formula & space group & functional & result \\
\hline
Ta2NiRh & P4mm & DFT (r2SCAN) & mean Ta Bader volume 15.0 Å^3; mean Ni Bader volume 13.1 Å^3; mean Rh Bader volume 17.3 Å^3 \\
Au7ZnAl2 & I4/mmm & DFT (r2SCAN) & bulk modulus B_0 127 GPa \\
CoV2O6 (cobalt(II) metavanadate) & P21/c & r²SCAN+U & first-neighbor distance r(V–O) 1.70 angstrom; first-neighbor distance r(Co–O) 2.04 angstrom \\
Cs2AlF5 & Pmn21 & DFT (r2SCAN) & C44 8.5 GPa; C55 10.9 GPa; C66 12.3 GPa \\